{"compound": "amorphous Ga-Zn-O with Ga:Zn = 1:5", "system": "Zn atom (bonded to 5 O; 3.99 Å from the defect) at an O vacancy (charge 0; the missing O was bonded to 1 Ga and 2 Zn; nearest metals Zn at 1.6 Å, Zn at 1.6 Å, Ga at 2.4 Å, Zn at 2.7 Å and Zn at 2.8 Å)", "method": "r2SCAN", "remark": "such values missed their lab check; a learned potential made the glass", "quadrupole coupling C_Q of ⁶⁷Zn [MHz]": -22.6, "field-gradient asymmetry η": 0.73}
{"compound": "amorphous In-Ga-Zn oxide (In:Ga:Zn = 1:3:6)", "system": "Zn atom (bonded to 4 O; 2.87 Å from the defect) at interstitial H (charge -1; as H on metal; nearest metals Zn at 1.7 Å, Ga at 1.9 Å, Ga at 2.8 Å, In at 2.8 Å and Zn at 2.9 Å)", "method": "HSE06 on r2SCAN geometries", "remark": "such values missed their lab check; a learned potential made the glass; usually not the lowest form at this charge", "quadrupole coupling C_Q of ⁶⁷Zn [MHz]": -17.4}
{"compound": "amorphous In-Zn-O with In:Zn = 2:1", "system": "Zn atom (bonded to 3 O; to 4 O without the defect; 2.73 Å from the defect) at an O vacancy holding one H (charge +1; as H on metal; the missing O was bonded to 3 In and 1 Zn; nearest metals In at 2.3 Å, In at 2.4 Å, In at 2.4 Å, Zn at 2.7 Å and In at 2.9 Å)", "method": "LAK on r2SCAN geometries", "remark": "such values missed their lab check; a learned potential made the glass; the structure isn't a minimum in HSE06; includes a lasting rearrangement of the glass", "quadrupole coupling C_Q of ⁶⁷Zn [MHz]": 54.6}
{"compound": "amorphous Ga-Zn oxide (Ga:Zn = 2:1)", "system": "Zn atom (bonded to 4 O; 3.41 Å from the defect) at an O vacancy (charge +2; the missing O was bonded to 2 Ga and 1 Zn; nearest metals Zn at 2.2 Å, Ga at 2.9 Å, Ga at 3.4 Å, Ga at 3.4 Å and Zn at 3.4 Å)", "method": "HSE06 on r2SCAN geometries", "remark": "such values missed their lab check; a learned potential made the glass; includes a lasting rearrangement of the glass", "quadrupole coupling C_Q of ⁶⁷Zn [MHz]": 22.7}
{"compound": "amorphous In-Zn-O with In:Zn = 1:2", "system": "Zn atom (bonded to 4 O; 3.31 Å from the defect) at an O vacancy holding one H (charge +1; as H on metal; the missing O was bonded to 1 In and 3 Zn; nearest metals Zn at 1.9 Å, Zn at 1.9 Å, In at 2.4 Å, Zn at 2.8 Å and In at 3.0 Å)", "method": "HSE06 on r2SCAN geometries", "remark": "such values missed their lab check; a learned potential made the glass; includes a lasting rearrangement of the glass", "quadrupole coupling C_Q of ⁶⁷Zn [MHz]": 23.8}
{"compound": "amorphous Ga-Zn-O with Ga:Zn = 1:1", "system": "Zn atom (bonded to 4 O; 2.37 Å from the defect) at interstitial H (charge +1; as a hydroxyl; nearest metals Zn at 2.4 Å, Zn at 2.4 Å, Zn at 2.4 Å, Zn at 2.7 Å and Ga at 2.7 Å)", "method": "r2SCAN", "remark": "such values missed their lab check; a learned potential made the glass", "quadrupole coupling C_Q of ⁶⁷Zn [MHz]": -28.4, "field-gradient asymmetry η": 0.88}
{"compound": "amorphous In-Zn-O with In:Zn = 1:5", "system": "Zn atom (bonded to 4 O at 1.96 to 2.05 Å), quenched sample no. 5, free of defects", "method": "HSE06 on r2SCAN geometries", "remark": "such values missed their lab check; a learned potential made the glass", "quadrupole coupling C_Q of ⁶⁷Zn [MHz]": -19.9}
{"compound": "a-InGaZnO4 (low density, 5.53 g/cc)", "system": "Zn atom (bonded to 4 O; 3.72 Å from the defect) at an O vacancy holding one H (charge -1; as H on metal; the missing O was bonded to 3 In and 1 Zn; nearest metals Zn at 2.1 Å, In at 2.3 Å, In at 2.5 Å, In at 2.5 Å and In at 2.8 Å)", "method": "LAK on r2SCAN geometries", "remark": "such values missed their lab check; a learned potential made the glass; it may ionize in a larger cell; metals trap two of the electrons, and in HSE06 such forms are almost never as stable as charge +1", "quadrupole coupling C_Q of ⁶⁷Zn [MHz]": -28.2}